First-principles data

PBE with harmonic transition-state theory and trapping run on H in Mo containing 10 ppm Ti at 85 °C finished: common logarithm of the permeability in mol/(m s √Pa) = -17.67
PBE with harmonic transition-state theory and trapping run on H in Cu with 10 ppm Ti at 260 °C finished: common logarithm of the permeability in mol/(m s √Pa) = -14.47
PBE with harmonic transition-state theory and trapping run on H in Cu containing 100 ppm Mo at 240 °C finished: common logarithm of the permeability in mol/(m s √Pa) = -14.76
PBE with harmonic transition-state theory and trapping run on H in Ir containing 200 ppm Rh at 530 °C finished: common logarithm of the permeability in mol/(m s √Pa) = -15.72
PBE with harmonic transition-state theory and trapping run on H in vacancy-containing W (c_vac = 25 ppm) subjected to −1 GPa at 500 °C (remark: positive pressure is hydrostatic tension) finished: common logarithm of the permeability in mol/(m s √Pa) = -15.02